Simulation summary

HSE06 hybrid DFT run on interstitial O in amorphous InGaZnO4 (cooling rate of 270 × 10¹² K/s), at a site where it rests at charge 0 as a peroxide ion, with O bonded to Ga at 2.05 Å, and O bonded to Zn at 1.98 Å, In at 2.28 Å, In at 2.29 Å (remark: a learned potential made the glass; not checked against measurements, and a related check on crystals missed; a single hole may be bound too weakly; one site in one model; includes a lasting rearrangement of the glass; a lower form of another sort isn't counted) finished: (-/0) level's depth below the conduction band minimum = 0.85 eV, (2-/-) level's depth below the conduction band minimum = 1.56 eV, (-/0) level relative to the valence band maximum = 1.68 eV, (2-/-) level relative to the valence band maximum = 0.97 eV